Within HSE12s, a neutral As-site vacancy in Sc3AsTe3 (space group P21/m) (periodic cell with 28 atoms) is found to have a density of states N(E) averaged over approximately EF ± 0.4 eV of 0.195 states/eV per atom.